First-principles data

PET-OMat-S (machine-learned potential) run on GeSi2O6 (C222), +0.8% uniaxial strain along [001] finished: average volume per atom = 14.9 A^3/atom
PET-MAD-S 1.6 (machine-learned potential) run on ordered Hf0.125Zr0.5Ti0.375Si (Pm), +0.75% biaxial strain in the (001) plane finished: E_strain = 1.661 meV/atom, average in-plane stress (tensile positive) = 2.121 GPa
LDA run on TaN (tantalum nitride) (P6_3mc) finished: bulk elastic modulus = 276 GPa; vs lab value: TaN (phase not stated): bulk modulus 288 GPa
PBEsol run on Bi2Te2Se, 2D sheet finished: average distance from each atom to its closest neighbor = 2.895 Å, separation of the outermost nuclei along the surface normal = 6.817 Å, cell parameter a = 4.291 Å, b = 9.547 Å, average distance from the Bi site to the atoms in its nearest-neighbour shell = 3.032 Å